Computed values

Ru2Co in P63/mmc, on the lattice of Fe2Co by r²SCAN (remark: doubtful) => lowest optical phonon at the zone centre (negative if imaginary) 129.3 cm⁻¹
YHOSe in P21/m by MACE-MPA-0+D3(BJ) (machine-learned potential) => lowest optical phonon at the zone centre (negative if imaginary) 80.70 cm⁻¹